Simulation summary

GFN1-xTB (tight binding) gives anti-CdI2-type Ti₂O (under uniaxial strain of -2% in the [11̄00] direction) a density of states within about 0.2 eV of the Fermi level of 2.290 states/eV per atom, a mean Fermi velocity of 0.786 10⁵ m/s, an energy relative to the unstrained cell of 2.835 meV/atom and a uniaxial stress, positive in tension of -3.775 GPa.

DFT-r2SCAN gives orthorhombic Mg₂CuPt₃Zn₆ (space group Imm2) a volume of 16 Å³/atom.

MACE-MPA-0 (machine-learned potential) gives rhombohedral CaHfSb₂ (space group R3m) a bulk modulus of 52 GPa.

optB88-vdW predicts that monoclinic Y₂SbTe (space group C2/m) has a density of states within about 0.4 eV of the Fermi level of 0.433 states/eV per atom.

DFT-r2SCAN gives tetragonal Mo₃Si₂ (space group P4/mbm) a density of states within about 0.2 eV of the Fermi level of 0.559 states/eV per atom.

PET-MAD-S 1.6 (machine-learned potential) predicts that tetragonal IrCu₃ (space group I4/mmm) has a bulk modulus of 190 GPa.

DFT-r2SCAN predicts that SrMgAu2 (space group P4/mmm) (on the lattice of CaMgAu2) has a resistivity times mean free path, ρλ (along c) of 9.463 10⁻¹⁶ Ω m².

r2SCAN+rVV10 gives Ti2NbCo6Ga3 (space group Immm) a net moment of 0.3 μB/atom.

r2SCAN+SOC predicts that orthorhombic TiVNb₂N₂ (space group Imm2) has a density of states within about 0.2 eV of the Fermi level of 0.679 states/eV per atom.

DFT-PBEsol gives monoclinic Rb₂YScSe₄ (space group P2/m) (under uniaxial strain of -1.2% in the [001] direction) (remark: without LO-TO splitting) a top optical phonon of 242 cm-1.

DFT-PBEsol gives Mg4NbPN6 (space group Cm) (remark: doubtful) a mean electron mass of 0.93 m_e.

When Sn (I41/amd) is measured, a = 5.83, c = 3.182 Å (β-Sn, polycrystal, matrix phase in melt-spun Sn-3.5Ag alloy, X-ray diffraction) and the density is 7.3 g/cm³ (A5, 298 K). DFT-r2SCAN gives beta-Sn (space group I41/amd) a lattice constant a of 5.866 Å, a lattice constant c of 3.205 Å, a density of 7.150 g/cm³, a mean distance to the nearest neighbour of 3.040 Å, a shortest distance from Sn to its first shell of neighbours of 3.040 Å and a longest distance from Sn to its first shell of neighbours of 3.205 Å.